orthorhombic VCo5Ga6 (Immm) was studied in SevenNet-l3i5 (machine-learned potential), where its volume per atom equals 12.3 Å³/atom.